Calculated properties

HSE06 run on N vacancy close to the Si3N4/Al0.25Ga0.75N interface for the two polar orientations of Al0.25Ga0.75N, 3.4 Å into the amorphous Si3N4 from interface 1, the metal face, (0001), of Al0.25Ga0.75N against Si3N4, at a site bonded to 3 Si (remark: one site in one model; shallow levels aren't counted; includes a wider rearrangement of the stack) finished: stable charge with the Fermi level at the VBM of Al0.25Ga0.75N = 1 e, stable charge with the Fermi level at the CBM of Al0.25Ga0.75N = -1 e